DFT results

When F₄KMnRb in I4mm is calculated with DFT-r2SCAN, the net magnetic moment is 0.71 μB/atom. When Mg₄MnO₅ in R-3m (-0.8% axial strain in the [0001] direction) is calculated with rigid-ion Morse (force field), the volume is 9.8 Å³/atom.